Relaxed structures from a DFT study of interstitial O at the perfect basal screw dislocation in AlN (P63mc)

They can include metastable forms and reference structures, such as a clean host or a free molecule. Learned potentials proposed many of the starting structures, and made any amorphous part.

The defect in the dipole's cell (Al288N288O, charge -2), relaxed in r2SCAN:
577
Lattice="16.2484 -14.9327 1.5532 16.1962 14.9327 -1.5536 0 0 12.4276" pbc="T T T"
N 22.721 7.159 -0.602
Al 10.13 7.756 -0.625
Al 22.727 5.25 -0.485
N 11.931 7.181 -0.451
Al 11.935 10.228 -0.491
Al 11.946 5.283 -0.384
Al 15.534 7.768 -0.357
Al 20.933 7.761 -0.439
N 15.532 9.662 -0.377
N 20.935 9.661 -0.438
Al 17.327 10.254 -0.358
N 15.543 4.689 -0.262
N 20.921 4.693 -0.306
Al 17.334 5.283 -0.257
N 17.328 7.179 -0.345
N 17.32 12.149 -0.3
Al 15.526 12.739 -0.298
N 11.932 2.194 -0.147
N 17.32 2.197 -0.068
N 22.601 2.158 -0.149
Al 15.532 2.792 -0.102
Al 20.876 2.791 -0.123
N 15.556 -0.294 0.141
Al 17.343 0.298 0.124
N 20.92 -0.322 0.208
Al 11.953 0.292 0.175
N 3.77 2.198 0.166
Al 29.042 2.794 0.152
N 17.35 -2.784 0.3
Al 15.557 -2.19 0.279
Al 22.698 0.295 0.269
N 11.961 -2.797 0.373
Al 20.943 -2.211 0.38
N 10.197 -0.31 0.367
Al 10.172 -2.194 0.522
Al 7.447 2.781 0.503
Al 22.749 -4.704 0.595
N 22.729 -2.814 0.557
N 7.442 4.682 0.568
N 10.165 -5.278 0.651
Al 25.436 5.243 0.654
N 26.38 -5.276 0.877
Al 26.387 -2.264 0.912
N 26.416 -0.406 0.887
Al 9.226 5.267 0.943
N 9.215 7.169 0.915
Al 23.641 7.753 0.92
Al 6.535 -4.678 0.958
N 6.52 -2.78 0.972
N 28.183 -2.819 1.13
N 23.636 4.697 1.086
N 20.022 7.183 1.135
Al 12.837 7.768 1.111
N 12.836 9.66 1.079
Al 20.025 10.253 1.127
Al 4.731 -2.2 1.174
N 25.147 2.045 1.172
N 9.181 2.188 1.244
N 12.854 4.69 1.199
Al 20.025 5.287 1.243
N 14.633 7.179 1.197
Al 18.229 7.77 1.199
N 18.228 9.666 1.19
Al 14.628 10.253 1.173
N 14.621 12.149 1.238
Al 6.481 0.323 1.294
Al 28.131 0.28 1.282
Al 23.472 2.811 1.343
N 18.232 4.693 1.309
Al 14.643 5.282 1.273
Al 18.224 12.74 1.26
N 4.715 -0.304 1.362
N 31.772 -0.296 1.389
Al 1.114 0.299 1.434
Al 12.842 2.795 1.392
N 14.63 2.198 1.467
N 19.994 2.194 1.484
Al 18.216 2.793 1.47
N 14.641 -12.737 1.646
Al 18.241 -12.137 1.678
N 12.872 -0.3 1.744
N 18.243 -0.297 1.704
Al 14.65 0.298 1.676
Al 20.033 0.297 1.726
N 28.1 2.204 1.702
N 18.257 -10.238 1.829
Al 14.67 -9.649 1.845
N 14.659 -2.783 1.848
Al 18.251 -2.194 1.846
Al 4.684 2.802 1.76
N 12.88 -10.243 1.923
Al 20.05 -9.647 1.915
N 14.663 -7.752 1.916
Al 18.256 -7.163 1.925
N 18.255 -5.268 1.922
Al 14.661 -4.677 1.924
N 20.041 -2.79 1.939
Al 12.864 -2.195 1.898
N 23.617 -0.343 1.924
Al 9.219 0.277 1.913
N 6.434 2.174 1.92
N 20.047 -7.753 2.006
Al 12.869 -7.157 1.994
N 12.87 -5.268 2.011
Al 20.053 -4.686 1.989
N 9.236 -2.786 2.12
Al 23.645 -2.221 2.12
Al 6.507 5.262 2.11
N 9.239 -7.778 2.201
Al 23.667 -7.182 2.216
N 23.669 -5.279 2.176
Al 9.246 -4.684 2.219
Al 25.365 0.293 2.241
Al 26.401 2.915 2.156
N 26.394 4.766 2.194
Al 25.463 -4.686 2.414
N 25.444 -2.784 2.447
N 7.453 -5.274 2.488
Al 7.453 -2.19 2.511
N 10.163 4.684 2.545
N 22.719 7.193 2.514
Al 10.13 7.762 2.482
Al 22.717 5.306 2.645
Al 11.917 10.265 2.611
N 3.818 -2.785 2.727
Al 29.073 -2.191 2.709
N 7.497 -0.298 2.706
Al 11.945 5.284 2.722
N 11.929 7.18 2.656
Al 15.533 7.771 2.749
Al 20.926 7.776 2.669
N 15.533 9.667 2.728
N 20.931 9.671 2.669
Al 17.327 10.256 2.748
N 29.069 -0.292 2.831
Al 10.154 2.796 2.783
N 15.543 4.691 2.846
N 20.929 4.701 2.806
N 17.328 7.182 2.762
N 17.319 12.152 2.805
Al 15.525 12.743 2.806
Al 17.334 5.286 2.851
N 2.021 -0.295 2.962
Al 3.806 0.307 2.961
Al 30.854 0.295 2.952
N 11.933 2.193 2.959
N 17.317 2.2 3.044
N 22.668 2.196 2.992
Al 15.53 2.793 3.006
Al 20.894 2.799 3.01
N 17.337 -12.735 3.206
Al 15.552 -12.139 3.212
N 15.556 -0.293 3.248
Al 17.342 0.301 3.233
N 20.94 -0.299 3.327
Al 11.954 0.291 3.281
N 3.771 2.198 3.27
Al 29.073 2.818 3.256
N 15.569 -10.24 3.381
Al 17.36 -9.646 3.389
N 17.35 -2.781 3.407
Al 15.557 -2.189 3.386
Al 22.725 0.308 3.418
N 20.956 -10.232 3.467
Al 11.985 -9.614 3.506
N 17.355 -7.75 3.47
Al 15.564 -7.157 3.468
N 15.562 -5.264 3.477
Al 17.356 -4.676 3.468
N 11.961 -2.797 3.479
Al 20.949 -2.196 3.492
N 10.197 -0.311 3.473
N 11.966 -7.729 3.559
Al 20.96 -7.172 3.575
N 20.96 -5.274 3.557
Al 11.958 -4.687 3.574
Al 10.172 -2.195 3.627
Al 7.448 2.78 3.609
N 22.752 -7.768 3.745
Al 10.155 -7.175 3.739
Al 22.755 -4.683 3.708
N 22.739 -2.785 3.679
O 25.403 2.587 3.726
N 7.442 4.681 3.673
N 10.163 -5.275 3.755
Al 25.433 5.307 3.8
N 26.38 -5.272 3.983
Al 26.355 -2.12 4.017
N 26.328 -0.179 4.023
Al 9.226 5.267 4.048
N 9.215 7.168 4.02
Al 23.637 7.778 4.042
Al 6.534 -4.676 4.063
N 6.52 -2.778 4.076
N 28.147 -2.763 4.232
N 23.643 4.742 4.206
N 20.022 7.189 4.243
Al 12.836 7.774 4.211
N 12.834 9.67 4.172
Al 20.024 10.257 4.236
Al 4.731 -2.2 4.28
N 12.854 4.69 4.305
N 14.631 7.182 4.302
Al 18.228 7.773 4.307
N 18.228 9.668 4.296
Al 14.627 10.257 4.276
N 14.621 12.154 4.341
Al 6.482 0.322 4.401
Al 28.124 0.323 4.381
N 9.181 2.187 4.35
Al 23.638 2.851 4.426
N 18.234 4.697 4.416
Al 14.642 5.284 4.38
Al 20.026 5.295 4.356
Al 18.224 12.741 4.366
N 4.715 -0.304 4.468
N 31.772 -0.293 4.487
Al 1.115 0.3 4.537
Al 12.842 2.794 4.499
N 14.63 2.198 4.575
N 19.995 2.202 4.591
Al 18.217 2.797 4.578
N 14.648 -12.734 4.747
Al 18.244 -12.136 4.781
N 18.244 -0.294 4.81
Al 14.649 0.298 4.783
Al 20.03 0.307 4.838
N 28.134 2.232 4.787
N 18.259 -10.237 4.933
N 12.872 -0.3 4.851
Al 4.685 2.801 4.865
N 12.888 -10.222 5.027
Al 14.678 -9.637 4.951
Al 20.051 -9.645 5.02
N 14.667 -7.743 5.023
Al 18.257 -7.161 5.031
N 18.256 -5.266 5.028
Al 14.662 -4.673 5.031
N 14.66 -2.78 4.955
N 20.041 -2.787 5.044
Al 12.864 -2.195 5.005
Al 18.251 -2.192 4.953
Al 9.219 0.276 5.019
N 6.435 2.174 5.026
N 20.048 -7.751 5.11
Al 12.874 -7.144 5.103
N 12.871 -5.258 5.12
Al 20.053 -4.682 5.094
N 23.683 -0.276 5.071
N 9.237 -2.783 5.226
Al 23.662 -2.178 5.238
Al 26.425 2.93 5.151
Al 6.507 5.26 5.214
N 9.234 -7.733 5.323
Al 23.67 -7.177 5.321
N 23.676 -5.272 5.281
Al 9.247 -4.681 5.326
N 26.41 4.787 5.309
Al 25.467 -4.663 5.509
N 25.457 -2.752 5.548
N 7.449 -5.256 5.6
Al 7.452 -2.191 5.617
N 22.719 7.194 5.631
Al 10.131 7.76 5.582
Al 25.43 0.318 5.684
N 10.163 4.683 5.651
Al 11.929 10.249 5.718
N 3.818 -2.782 5.834
Al 29.072 -2.181 5.81
N 7.496 -0.298 5.813
Al 11.945 5.285 5.826
Al 22.722 5.3 5.769
N 11.93 7.182 5.758
Al 20.927 7.777 5.781
N 15.533 9.666 5.831
N 20.931 9.673 5.777
N 29.076 -0.282 5.923
Al 10.153 2.796 5.889
N 20.931 4.708 5.915
N 17.329 7.183 5.869
Al 15.534 7.771 5.854
Al 17.328 10.256 5.855
N 17.322 12.151 5.911
Al 15.528 12.741 5.911
N 22.667 2.2 6.046
N 15.545 4.691 5.951
Al 17.336 5.286 5.96
N 2.021 -0.295 6.066
Al 3.807 0.307 6.067
Al 30.864 0.297 6.054
N 11.932 2.192 6.066
Al 15.533 2.793 6.113
Al 20.909 2.807 6.109
N 17.322 2.201 6.151
N 17.345 -12.734 6.308
Al 15.565 -12.135 6.314
Al 17.342 0.302 6.34
N 15.556 -0.292 6.355
N 20.935 -0.304 6.431
Al 11.953 0.291 6.388
N 3.773 2.198 6.376
Al 29.098 2.811 6.35
N 15.575 -10.237 6.484
Al 17.364 -9.644 6.495
N 17.35 -2.781 6.512
Al 15.557 -2.188 6.493
Al 22.705 0.326 6.518
N 25.396 2.219 6.519
N 20.956 -10.232 6.572
Al 11.997 -9.601 6.618
N 17.357 -7.749 6.576
Al 15.566 -7.155 6.577
N 15.563 -5.262 6.584
Al 17.357 -4.675 6.574
N 11.963 -2.793 6.588
Al 20.95 -2.201 6.597
N 10.197 -0.311 6.581
N 11.971 -7.717 6.666
Al 20.96 -7.173 6.68
N 20.961 -5.275 6.661
Al 11.961 -4.683 6.684
Al 10.172 -2.194 6.735
Al 7.447 2.78 6.716
N 22.751 -7.771 6.846
Al 22.757 -4.684 6.81
N 22.742 -2.785 6.776
N 7.441 4.681 6.78
Al 10.162 -7.157 6.855
N 10.166 -5.262 6.867
Al 25.444 5.314 6.899
N 26.383 -5.272 7.08
Al 26.386 -2.192 7.147
N 9.216 7.166 7.124
Al 6.532 -4.669 7.175
N 6.519 -2.773 7.186
N 26.415 -0.306 7.218
Al 9.226 5.265 7.154
Al 23.637 7.776 7.154
N 28.178 -2.79 7.342
N 23.677 4.692 7.303
Al 12.838 7.765 7.317
N 12.841 9.657 7.28
Al 20.025 10.254 7.346
Al 4.729 -2.198 7.388
N 12.853 4.69 7.41
N 14.634 7.179 7.409
N 20.023 7.185 7.353
Al 18.23 7.771 7.415
N 18.228 9.667 7.404
Al 14.633 10.249 7.384
N 14.635 12.143 7.45
Al 6.481 0.322 7.509
Al 28.176 0.291 7.504
N 9.181 2.188 7.457
Al 23.703 2.773 7.492
N 18.238 4.694 7.524
Al 14.643 5.282 7.485
Al 20.033 5.289 7.468
Al 18.224 12.74 7.474
N 4.713 -0.302 7.577
N 31.777 -0.295 7.592
Al 1.119 0.299 7.644
Al 12.841 2.794 7.605
N 14.629 2.198 7.68
N 20.012 2.199 7.694
Al 18.229 2.795 7.685
N 14.671 -12.735 7.845
Al 18.247 -12.136 7.887
N 18.243 -0.296 7.916
Al 14.649 0.298 7.89
Al 20.029 0.304 7.943
N 28.187 2.195 7.865
N 18.26 -10.237 8.04
N 12.872 -0.299 7.959
Al 4.683 2.8 7.974
Al 26.425 2.823 8.042
N 12.9 -10.229 8.128
Al 14.685 -9.639 8.058
Al 20.052 -9.647 8.126
N 14.669 -7.744 8.13
Al 18.257 -7.163 8.138
N 18.255 -5.269 8.134
Al 14.663 -4.674 8.139
N 14.66 -2.781 8.062
N 20.039 -2.794 8.145
Al 12.864 -2.194 8.113
Al 18.251 -2.194 8.058
N 23.703 -0.295 8.15
Al 9.219 0.277 8.126
N 6.434 2.175 8.134
N 20.048 -7.754 8.215
Al 12.875 -7.148 8.215
N 12.872 -5.261 8.231
Al 20.052 -4.688 8.199
N 9.236 -2.781 8.336
Al 23.668 -2.198 8.334
Al 6.506 5.257 8.322
N 9.235 -7.729 8.432
Al 23.667 -7.19 8.424
N 23.67 -5.292 8.381
Al 9.247 -4.679 8.437
N 26.412 4.702 8.365
Al 25.461 -4.699 8.614
N 7.449 -5.257 8.71
N 25.45 -2.806 8.652
Al 7.452 -2.189 8.727
N 22.727 7.158 8.733
Al 10.132 7.751 8.691
Al 25.462 0.293 8.771
N 10.162 4.684 8.759
Al 11.936 10.228 8.827
N 3.818 -2.784 8.943
Al 29.089 -2.203 8.924
N 7.495 -0.296 8.922
Al 22.747 5.244 8.873
Al 11.946 5.282 8.934
N 11.932 7.178 8.866
Al 20.937 7.762 8.888
N 15.535 9.661 8.941
N 20.935 9.663 8.884
N 29.106 -0.309 9.043
Al 10.153 2.796 8.997
N 20.942 4.692 9.023
N 17.328 7.18 8.975
Al 15.534 7.767 8.962
Al 17.328 10.254 8.963
N 17.323 12.149 9.02
Al 15.53 12.738 9.023
N 15.543 4.69 9.057
Al 17.334 5.284 9.064
N 2.019 -0.295 9.177
Al 3.805 0.307 9.176
Al 30.879 0.293 9.165
N 11.932 2.194 9.173
N 22.703 2.166 9.174
Al 15.531 2.792 9.217
Al 20.943 2.787 9.218
N 17.316 2.197 9.25
N 17.352 -12.736 9.416
Al 15.573 -12.138 9.42
Al 17.34 0.299 9.445
Al 29.104 2.793 9.44
N 15.554 -0.294 9.461
N 20.933 -0.318 9.527
Al 11.953 0.292 9.496
N 3.771 2.198 9.486
N 25.452 2.16 9.459
N 15.577 -10.24 9.592
Al 17.365 -9.646 9.603
N 17.349 -2.784 9.619
Al 15.557 -2.19 9.6
Al 22.708 0.298 9.6
N 20.954 -10.233 9.68
Al 11.989 -9.633 9.715
N 17.358 -7.751 9.684
Al 15.566 -7.158 9.685
N 15.563 -5.265 9.692
Al 17.356 -4.678 9.681
N 11.962 -2.795 9.696
Al 20.947 -2.213 9.698
N 10.197 -0.31 9.688
N 11.966 -7.74 9.772
Al 20.957 -7.18 9.787
N 20.955 -5.284 9.767
Al 11.96 -4.685 9.793
Al 10.172 -2.193 9.843
Al 7.446 2.78 9.824
Al 22.75 -4.704 9.907
N 22.733 -2.814 9.862
N 7.441 4.682 9.889
N 22.75 -7.775 9.954
Al 10.163 -7.165 9.964
N 10.166 -5.269 9.976
Al 25.448 5.253 9.983
N 26.384 -5.284 10.191
Al 26.393 -2.257 10.231
N 9.216 7.167 10.234
Al 23.645 7.755 10.25
Al 6.533 -4.671 10.284
N 6.519 -2.775 10.295
N 26.44 -0.388 10.263
Al 9.226 5.265 10.263
N 23.692 4.637 10.418
Al 12.84 7.759 10.428
N 12.843 9.649 10.393
N 28.189 -2.816 10.45
Al 4.729 -2.199 10.496
N 12.854 4.69 10.519
N 14.636 7.176 10.517
N 20.02 7.18 10.455
Al 18.229 7.769 10.52
N 18.228 9.664 10.511
Al 14.633 10.247 10.493
Al 20.026 10.25 10.451
Al 6.48 0.323 10.616
Al 28.182 0.259 10.608
N 9.18 2.189 10.565
N 18.231 4.692 10.627
Al 14.644 5.28 10.593
Al 20.026 5.284 10.563
N 14.632 12.141 10.559
Al 18.224 12.738 10.583
N 4.713 -0.303 10.684
N 31.776 -0.297 10.71
Al 23.779 2.668 10.682
Al 12.841 2.794 10.712
Al 1.117 0.299 10.756
N 14.63 2.198 10.787
N 19.989 2.187 10.781
Al 18.217 2.792 10.781
N 14.681 -12.741 10.949
Al 18.242 -12.139 11
N 18.24 -0.301 11.021
Al 14.65 0.298 10.997
Al 20.028 0.294 11.042
N 28.221 2.161 10.959
Al 26.474 2.77 10.998
N 18.257 -10.239 11.149
N 12.872 -0.3 11.066
Al 4.683 2.801 11.082
N 12.894 -10.244 11.233
Al 14.678 -9.647 11.165
Al 20.05 -9.649 11.235
N 14.666 -7.751 11.237
Al 18.256 -7.165 11.247
N 18.254 -5.271 11.242
Al 14.661 -4.678 11.246
N 14.659 -2.785 11.17
Al 12.864 -2.194 11.22
Al 18.251 -2.197 11.165
N 23.646 -0.365 11.232
Al 9.219 0.278 11.233
N 6.433 2.174 11.241
N 20.047 -7.756 11.325
Al 12.87 -7.162 11.32
N 12.87 -5.272 11.337
Al 20.051 -4.692 11.306
N 20.039 -2.799 11.252
N 9.235 -2.784 11.443
Al 23.639 -2.246 11.43
Al 6.506 5.26 11.432
N 9.244 -7.773 11.531
Al 23.665 -7.191 11.532
N 23.665 -5.292 11.489
Al 9.247 -4.681 11.543
N 26.408 4.633 11.469
Al 25.458 -4.71 11.723
Al 25.435 0.108 11.738
N 7.454 -5.272 11.811
N 25.441 -2.815 11.753
Al 7.452 -2.189 11.834
N 10.163 4.685 11.867
N 3.818 -2.787 12.05
Al 29.085 -2.209 12.036
N 7.496 -0.297 12.028
N 25.288 1.937 12.093
Al 10.153 2.797 12.104
N 29.092 -0.313 12.164
N 2.02 -0.297 12.286
Al 3.805 0.307 12.284
Al 30.863 0.295 12.279
N 17.341 -12.736 12.529
Al 15.554 -12.143 12.538
N 15.569 -10.244 12.702
Al 17.359 -9.649 12.712
N 20.955 -10.232 12.789
Al 11.979 -9.651 12.823
N 17.356 -7.753 12.792
Al 15.564 -7.161 12.792
N 15.563 -5.267 12.799
Al 17.356 -4.679 12.789
N 11.96 -7.756 12.88
Al 20.956 -7.178 12.896
N 20.954 -5.283 12.877
Al 11.958 -4.687 12.896
N 22.75 -7.771 13.065
Al 10.159 -7.177 13.063
